DFT results

aqueous conversion of [Ce(HO2)2(H2O)5]⁺ (distorted tricapped trigonal prismatic, doublet, ligand bound by 2 O and 2 OH, protonated at coordinated O ×2) to [Ce(HO2)2(H2O)5]⁺ (dodecahedral, doublet, ligand bound by 2 O and 1 OH, protonated at O and coordinated O), ligand, in any protonation state: peroxide; r2SCAN-D4/SMD//B3LYP-D4 with no outer waters (remark: not checked against measurements; Ce's f orbital was held fixed, which can move it by several kJ/mol); standard Gibbs free energy change at 25 °C: 11.6 kJ mol⁻¹
gallium zinc oxide (amorphous, 1 Ga per 2 Zn), O vacancy (charge +1; the missing O was bonded to 1 Ga and 2 Zn; nearest metals Zn at 1.6 Å, Ga at 1.8 Å, Zn at 2.4 Å, Ga at 3.2 Å and Zn at 3.4 Å); hybrid DFT (HSE06) (remark: not checked against measurements; a learned potential made the glass); E(q) − [E(q+1) + E(q−1)]/2 (positive means charge state q is never stable): 0.98 eV
OH-terminated α-Al2O3(0001) with 15.3 bridging OH nm⁻², band of the C-C stretch of CH bonded to two C and Hf (mixed with the bend of CH bonded to two C and Hf; the 2nd highest in wavenumber of 4 such; 2 modes per cell) at the reacting site after the step O-H* + Hf(MeCp)2Me(OMe) → O-Hf(MeCp)2(OMe)* + CH4, 1.4 nm² per periodic cell; r2SCAN+rVV10 (remark: such values missed their lab check in r2SCAN+rVV10; the product may have lower forms); ω_harm (lowest mode of the band): 1391 1/cm; position of the band's highest-lying mode in the harmonic approximation: 1418 1/cm
underdense amorphous InGaZnO4 of density 5.53 g/cm³, O atom (bonded to 3 In; 3.28 Å from the defect) at an O vacancy (charge +2; the missing O was bonded to 3 In and 1 Ga; nearest metals In at 1.7 Å, Ga at 2.5 Å, In at 2.5 Å, In at 2.6 Å and Zn at 3.0 Å); DFT (r2SCAN) (remark: not checked against measurements; a learned potential made the glass; includes a lasting rearrangement of the glass; without the cell's charged background, about 0.2 eV higher per unit of positive charge; with the core hole its sign may differ); initial-state ΔBE(O 1s) vs. the O mean in the defect-free film: -0.34 eV; initial-state ΔBE(O 1s) vs. the same atom without the defect: 0.06 eV
the gas-phase dissociative ionization e⁻ + B(OH) → B + OH⁺ + 2 e⁻; B2GP-PLYP-D3(BJ)//ωB97X-D3(BJ) (remark: not checked against measurements); 0 K thermochemical limit for the reaction: 19.61 eV
threefold-coordinated N with a dangling bond (bonded to three Ga) near SiO2/Al0.25Ga0.75N interfaces on polar Al0.25Ga0.75N faces, at a depth of 1.1 Å in Al0.25Ga0.75N, measured from interface 2 between its N face (000-1) and SiO2; hybrid DFT (HSE06) (remark: one site in one model); total spin magnetization in charge state 0: 1 μB; nearest-neighbour distance of the N atom (N–Ga), q = 0: 1.911 angstrom; intrinsic atomic orbital (IAO) partial charge of N in charge state 0: -0.56 e; maximum Hirshfeld spin moment on a single atom (N), charge state 0: 0.76 μB
surface-fluorinated rutile-type SnO2(110) with an areal F density of 9.3 nm⁻², reaction Sn* + F* + HCOOH(g) → Sn(HCOO)* + HF(g) at a top Sn atom (originally bonded to 5 O and 1 F), 1.29 nm² slab cell; RPBE//r2SCAN+rVV10 (remark: not checked against measurements; a state may be metastable; sensitive to the slab's thickness); reaction energy of ligand uptake: 0.57 eV
PH_ads → H_ads + P_ads on NiSi2(111), Si-terminated; harmonic transition-state theory on r2SCAN+rVV10//rev-vdW-DF2 (remark: the same calculation in rev-vdW-DF2 missed its lab check on barriers); lg(k_fwd/s⁻¹) at 200 °C: 12.0; lg(k_fwd/s⁻¹) at 300 °C: 12.2; lg(k_fwd/s⁻¹) at 400 °C: 12.3; log10 of the reverse rate constant in s⁻¹ at 300 °C, per site at unit coverages: 7.4
perovskite (SrTiO3)_4 cell with Y occupying 1 and Nb occupying 1 of the Ti positions, minimum-energy configuration among those sampled, fully optimized, P1 symmetry, a ≤ b ≤ c in pseudocubic notation; PBEsol on r2SCAN+rVV10 geometries (remark: not checked against measurements); a-axis Born effective charge averaged over the O atoms: -2.76 e; average Born effective charge of O along the b axis: -2.77 e; mean cc component of the Born effective charge tensor of O: -2.80 e
gaseous CoO(OH), name: hydroxooxocobalt; ωB97M-V//ωB97X-D3(BJ) (remark: spin-contaminated); proportion of O 2p character in the vertically ionised molecular orbital: 79 %; proportion of Co 3d character in the vertically ionised molecular orbital: 20 %; root-mean-square orbital radius r_rms of the electron removed by vertical ionization: 1.3 angstrom
clean GaAs(001)-c(4×4)β surface, reaction Ga(C2H5)3(g) → Ga(C2H5)2* + C2H5* (dissociative adsorption) at the two atoms of one dimer (bare As and bare As), central member of a block of dimers, supercell area 1.28 nm²; RPBE//r2SCAN+rVV10 (remark: r2SCAN+rVV10 missed its lab check on barriers); surface reaction barrier from the adsorbed reactant, E_act: 1.64 eV; ΔETS with reactants at infinite separation as reference: 2.04 eV; barrier for the reverse reaction: 1.91 eV; energetic span δE, max(Ej − Ei) with state j after state i: 2.04 eV
Ni–W pair (neutral atoms, isolated), lowest state found, V(r)/(Z_1Z_2e²/4πε_0r); scalar-relativistic r2SCAN (remark: not checked against measurements; lacks spin-orbit coupling, which matters here); Coulomb screening function at an internuclear distance of 1.6 Å: 0.000207; Coulomb screening function at an internuclear distance of 1.8 Å: -2.56e-05; Coulomb screening function at an internuclear distance of 2 Å: -0.000120